Calculated properties

Ga-substituted m-phase Hf0.5Zr0.5O2 (P21/c) with a Ga cation fraction of 6.25% and a compensating O-vacancy fraction of 1.56% (+2% biaxial strain relative to the polar phase's (111) plane, lowest-energy orientation for this phase, one Hf15Zr15Ga2O63 SQS cell) was studied in PBEsol (remark: not checked against measurements), where its energy relative to the polar o-phase (Pca2_1) film equals -5.7 meV per formula unit.
An O atom (bonded to 4 In; 2.74 Å from the defect) at an O vacancy holding one H (charge -1; as H on metal; the missing O was bonded to 1 In, 1 Ga and 1 Zn; nearest metals In at 1.8 Å, Zn at 1.9 Å, Ga at 2.1 Å, In at 2.7 Å and In at 3.5 Å) in glassy InGaZnO4 was studied in LAK on r²SCAN geometries (remark: such values missed their lab check; a learned potential made the glass; it may ionize in a larger cell; metals trap two of the electrons, and in HSE06 such forms are almost never as stable as charge +1), where its C_Q(¹⁷O) equals 2.75 MHz.
An O atom (bonded to 1 In, 2 Ga and 1 Zn; 3.56 Å from the defect) at interstitial H (charge +1; as a hydroxyl; nearest metals Ga at 2.4 Å, Zn at 2.5 Å, Ga at 3.2 Å, In at 3.3 Å and In at 3.6 Å) in a-InGaZnO (In:Ga:Zn = 1:1:2) was studied in r2SCAN (remark: such values missed their lab check; a learned potential made the glass), where its C_Q(¹⁷O) equals 2.22 MHz and its asymmetry parameter η of the electric field gradient tensor equals 0.84.
the isolated neutral Nb–Bi diatomic system (lowest-energy electronic solution found, vs. two non-interacting atoms) was studied in scalar-relativistic ωB97M-V (remark: not checked against measurements; lacks spin-orbit coupling, which matters here), where its interaction energy ΔE_int at 1.8 Å equals 11.10 eV, its interaction energy ΔE_int at 2 Å equals 3.358 eV, its interaction energy ΔE_int at 2.2 Å equals -0.255 eV and its interaction energy ΔE_int at 2.4 Å equals -1.593 eV.
the first intermediate in the aqueous cleavage of the Si-N bond of Si(NHSiH3)2F-NHSiH3 (a cluster model of silicon nitride) by H2O2 (keeping its O-O bond) (3 further explicit waters, etchant at 1 mol/L, associative path; at this point: adduct) was studied in B3LYP-D4/C-PCM, where its interatomic distance r(Si-N) for the bond to the departing group equals 1.786 angstrom, its length of the new Si-O bond equals 1.832 angstrom and its ∠(new ligand–central atom–leaving group) equals 92 °.
Si-Si bond cleavage in Si(SiH3)F2-SiH3 (a cluster model of silicon) by HF in aqueous solution (microsolvated by 2 extra waters, 1 mol/L etchant, associative route) was studied in ωB97M-V/C-PCM//B3LYP-D4 (remark: this method missed its lab check), where its Gibbs energy of activation at 25 °C taken as the largest increase from the reactants or any preceding minimum equals 107.9 kJ mol⁻¹ and its log10(k_Eyring/s⁻¹) per bond at 25 °C with 1 mol/L etchant equals -6.1.
The reaction NH2(surface) + 1/2 F2(g) → F(surface) + 1/2 N2(g) + H2(g) on structurally rearranged NH2- and NH-functionalized amorphous Si3N4 with fluorine in place of 2.6 NH2 groups per square nanometer (1.16 nm² supercell) was studied in r²SCAN+rVV10 (remark: not checked against measurements; its edge-sharing tetrahedra may be unusually reactive; one patch of a glass that a learned potential made), where its mean reaction energy between zero coverage and this coverage equals -2.81 eV.
Within r²SCAN on r²SCAN+rVV10 geometries, the reaction Si-O + H2O → Si-OH + H-O of one molecule with one Si-O bond in amorphous MgSiO3 (at one 1.61 Å bond picked as typical, with the attacked Si bonded to 4 O, and the leaving O to 1 Si and 3 Mg at angles of 82°, 99° and 113° to the bond) (remark: the same calculation in r2SCAN+rVV10 missed its lab check on reaction energies; a learned potential made the glass; other bonds change too; the search is unsure in glasses with a metal; the attacked bond doesn't fully break) is found to have a reaction energy ΔE referenced to the isolated molecule and the bare glass, negative if favorable of 1.15 eV.
Within CCSD(T)//PBE0-D3(BJ), the gas-phase reaction HfMe(OMe)3 → Hf(OMe)3 + Me (remark: not checked against measurements) is found to have a BDE_298 of 319.0 kJ mol⁻¹.
wurtzite GaN with substitutional Mg (4.17% of cations) and substitutional O (4.17% of anions) (fully relaxed, single Ga46Mg2N46O2 SQS, single domain) was studied in r2SCAN (remark: the same calculation in r2SCAN+rVV10 missed its lab check), where its d33 equals 2.7 pm/V, its d31 equals -1.4 pm/V, its d15 equals -3.1 pm/V and its d33,f piezo coefficient of a clamped thin film (c-axis direction) equals 2.03 pm/V.
the reaction 13 AlH(CH3)2(g) + TiF4(g) → Al3Ti(s) + 6 Al(CH3)3(g) + 4 Al(CH3)2F(g) + 13/2 H2(g) was studied in ωB97M-V with measured sublimation enthalpies and rev-vdW-DF2's formation energy of the solid (remark: this method missed its lab check), where its 298 K reaction enthalpy equals -7.90 eV.
the gas-phase abstraction InCl3 + SiH3 → InCl2 + SiH3Cl was studied in PBE0-D3(BJ)//ωB97X-D3(BJ) (remark: the same calculation in ωB97M-V missed its lab check on activation energies), where its enthalpy barrier at 298 K with respect to the free reactants on the doublet potential energy surface equals -38.2 kJ mol⁻¹.